## InGaZnO4 with an amorphous structure, O atom (bonded to 1 In, 1 Ga and 1 Zn; 3.87 Å from the defect) at interstitial H (charge +1; as a hydroxyl; nearest metals Ga at 2.5 Å, Zn at 2.6 Å, Zn at 2.7 Å, In at 2.7 Å and Zn at 3.1 Å)
DFT-r2SCAN results
remark: such values missed their lab check; a learned potential made the glass
quadrupole coupling C_Q of ¹⁷O: 4.85 MHz
field-gradient asymmetry η: 0.85